Crystal & Space group & Method & Anisotropic Migdal–Eliashberg critical temperature T$_{c}$ calculated with r²SCAN [K] & experiment \\
\hline
ErTi2Pt9 & P4/mmm & anisotropic Eliashberg theory in r2SCAN & 0.0 & - \\
SiB$_{4}$As$_{3}$ & P$\bar{4}$3m & anisotropic Eliashberg theory in r2SCAN & 1.0 & - \\
D022 TaPd3 & I4/mmm & anisotropic Eliashberg theory in r2SCAN & 0.0 & - \\
Mo$_{6}$NbN$_{4}$ & C2/m & anisotropic Eliashberg theory in r2SCAN & 7.3 & - \\
PdZr$_{2}$Hf & Cmcm & anisotropic Eliashberg theory in r2SCAN & 5.1 & - \\
Zr2BeAl3 & P63/mmc & anisotropic Eliashberg theory in r2SCAN & 0.0 & - \\
PmPt2B2C & I4/mmm & anisotropic Eliashberg theory in r2SCAN & 15.9 & - \\
Nb$_{3}$As$_{2}$Te$_{2}$ & P$\bar{3}$m1 & anisotropic Eliashberg theory in r2SCAN & 5.3 & - \\
CsCl-type MgLa & - & anisotropic Eliashberg theory in r2SCAN & 1.8 & - \\
Zn$_{2}$Mo & P6$_{3}$/mmc & anisotropic Eliashberg theory in r2SCAN & 1.9 & - \\
Tm6YS8 & Fm-3m & anisotropic Eliashberg theory in r2SCAN & 0.4 & - \\
Sc2Hf5N7 & I4/mmm & anisotropic Eliashberg theory in r2SCAN & 8.4 & - \\
Bi$_{4}$ThAc$_{3}$ & R$\bar{3}$m & anisotropic Eliashberg theory in r2SCAN & 0.0 & - \\
Ti3B2N2 & R-3m & anisotropic Eliashberg theory in r2SCAN & 0.2 & - \\
α-Zr$_{5}$Si$_{4}$ & - & anisotropic Eliashberg theory in r2SCAN & 0.2 & - \\
Ti$_{4}$SiC$_{3}$ & P6$_{3}$/mmc & anisotropic Eliashberg theory in r2SCAN & 2.7 & - \\
TaNb6Al & Pmm2 & anisotropic Eliashberg theory in r2SCAN & 4.5 & - \\
Nb6C5N & C2/m & anisotropic Eliashberg theory in r2SCAN & 16.7 & - \\
TaZr$_{7}$N$_{8}$ & Fm$\bar{3}$m & anisotropic Eliashberg theory in r2SCAN & 18.3 & - \\
Be$_{4}$Au$_{3}$Pd & R3 & anisotropic Eliashberg theory in r2SCAN & 3.3 & - \\
Pt$_{2}$ScGe & Cmcm & anisotropic Eliashberg theory in r2SCAN & 0.2 & - \\
Dy$_{5}$AsSe$_{5}$ & C2/m & anisotropic Eliashberg theory in r2SCAN & 0.0 & - \\
Tc$_{3}$Re$_{2}$Mo$_{3}$ & R32 & anisotropic Eliashberg theory in r2SCAN & 14.5 & - \\
NbZrN & P4/nmm & anisotropic Eliashberg theory in r2SCAN & 4.4 & - \\
RuTc$_{3}$Sc$_{2}$ & P6$_{3}$/mmc & anisotropic Eliashberg theory in r2SCAN & 14.4 & - \\
HfZrN2 & R-3m & anisotropic Eliashberg theory in r2SCAN & 13.4 & - \\
LaZnSi & P-6m2 & anisotropic Eliashberg theory in r2SCAN & 2.3 & - \\
ZrB12 & Fm-3m & anisotropic Eliashberg theory in r2SCAN & 5.2 & superconducting temperature = 6 K (UB12 type, single crystal) \\
Zr$_{2}$ScN$_{3}$ & P6$_{3}$mc & anisotropic Eliashberg theory in r2SCAN & 0.0 & - \\
Nb4SnTe & P4mm & anisotropic Eliashberg theory in r2SCAN & 5.3 & - \\
In$_{11}$S$_{16}$ & R$\bar{3}$m & anisotropic Eliashberg theory in r2SCAN & 1.0 & - \\
Ho2Cu2In & P4/mbm & anisotropic Eliashberg theory in r2SCAN & 1.5 & - \\